DFT results

## CoNi9 in Cmc21, (010) surface
RPBE results
RPBE adsorption energy of H: -0.40 eV
ΔE_OH* (RPBE): -0.19 eV
relative adsorption energy Ead(H) − Ead(OH) at the RPBE level: -0.21 eV

## Gd2 O7 Si2 in P2_1/c
r²SCAN results
flatness of the equilibrium crystal shape: 1.29
fractional area of the dominant set of symmetry-equivalent faces on the Wulff polyhedron: 41 %
degree of sphericity of the equilibrium crystal habit: 0.82

## CsRb3MgF6 in R-3c
r²SCAN results
mean atomic volume: 19.8 Å3/atom

## chalcopyrite MgSiP2(103) surface
r²SCAN results
γ_surf: 1.03 J/m²